orthorhombic magnesium orthosilicate (Pbam) by r2SCAN => density ρ 3.80 g/cm³, decomposition energy (negative if stable) 171 meV per atom, crystal binding energy relative to isolated atoms 5.69 eV atom⁻¹ [lab value: Mg2SiO4 (olivine, Pnma): density 3.22 g/cm³]
tetragonal TlNi2Te2 (I4/mmm) by r2SCAN => B0 40 GPa
TiFe2ZnC2 (P63/mmc), double counting: fixed, bands: r2scan, kelvin: 600 by r2SCAN+DMFT at 600 K with a fixed double counting, paramagnetic => DMFT gap in the paramagnetic phase 0.0 eV, DMFT mass enhancement 1.50, Sommerfeld parameter γ per f.u. in dynamical mean-field theory (DMFT) 23.9 mJ/(mol K²), largest dynamically screened local magnetic moment along a single axis in the paramagnetic phase (DMFT) 0.40 μB, largest unscreened (instantaneous) local moment along one axis within DMFT 1.74 μB
monoclinic LaBiSbO6 (P2_1/c) by r2SCAN+rVV10 => density ρ 7.51 g/cm³, decomposition energy (negative if stable) 14 meV per atom, crystal binding energy relative to isolated atoms 5.10 eV atom⁻¹
Cs8CrO5(N3)3F (C2) by r2SCAN => shear modulus 3 GPa, Young's modulus E 9 GPa
BaMn3S4 (Pa-3) by r2SCAN => largest local moment 3.99 μB, Js 0.00 T, magnetic energy difference ΔE = E_other − EFM (lowest-energy other order) -272 meV per magnetic atom
monoclinic MnPdGe2 (P2_1/c) by r2SCAN (remark: the magnetic order is undecided) => total magnetic moment per atom 0.00 Bohr magnetons per atom
MgMnPd2 (Pmma) by r2SCAN => largest local moment 4.14 μB, Js 0.00 T, spin polarization ratio at the Fermi energy (absolute value) 0.00 %, magnetic energy difference ΔE = E_other − EFM (lowest-energy other order) -22.6 meV per magnetic atom